We ran r2SCAN on a pair of substitutional manganese (replacing ruthenium) and interstitial nitrogen atoms in hexagonal ruthenium (space group P63/mmc, #194) (96-site supercell, pair separation 4.26 Å, 1 common host neighbor, N coordinated by 6 Ru) and found that its d_min(N-Ru) is 2.00 Å.